Simulation summary

| Formula | Space group | Functional | Result |
|---|---|---|---|
| rhombohedral PbLaOF3 | R3m, no. 160 | hybrid DFT (HSE06) | calculated energy gap 5.2 eV |
| cubic Fe3Ge | Fm-3m, no. 225 | DFT (PBE) | minimum plasma frequency over all directions 4.43 eV; largest principal plasma frequency 4.43 eV; r.m.s. velocity on the Fermi surface 3.08 10⁵ m/s; ρλ figure of merit 8.7 10⁻¹⁶ Ω m²; best-axis resistivity scaling figure of merit ρ0 × λ 8.7 10⁻¹⁶ Ω m²; ρλ along the worst axis 8.7 10⁻¹⁶ Ω m² |
| monoclinic PbGe3S4 | Pm, no. 6 | vdW-DF-cx | density 5.38 g/cm^3; E_compound − E_competing phases 20 meV/atom |
| Ni4AlB4 | Immm | DFT (r2SCAN) | average volume per atom 9 Å3/atom |
| orthorhombic Mg3Hg2In | Pmma, no. 51 | DFT (r2SCAN) | hyperbolic bandwidth 0.00 eV; chroma in the L*a*b* color space 9; L* colour parameter 91; CIELAB a* 7; colour coordinate b* 5; minimum ħω_p over polarizations 6.69 eV |
| monoclinic BaPtI6 | C2/c, no. 15 | hybrid DFT (HSE06) | calculated energy gap 1.5 eV |
| trigonal SrZn2As2 | P-3m1, no. 164 | r²SCAN+rVV10, averaged at 300 K | avg. mh* 0.33 mₑ |
| monoclinic RbB2F7 | C2, no. 5 | HSE06, on the structure from r²SCAN+rVV10 | high-frequency dielectric constant (HSE06) 1.71 |
| orthorhombic Zn2Al3Sb3Se2 | Imm2, no. 44 | hybrid DFT (HSE06) | calculated smallest valence-to-conduction band separation at the same k-point 1.61 eV |
| triclinic NbSeS2 | P-1, no. 2 | r²SCAN+rVV10 | calculated energy gap 0.1 eV |
| tetragonal YAgSn2 | P4/mmm, no. 123 | DFT (r2SCAN) | average volume per atom 23 Å3/atom |
| tetragonal SrLaIrN2 | I4mm, no. 107 | DFT (r2SCAN) | magnetization M 0.0 μB/atom |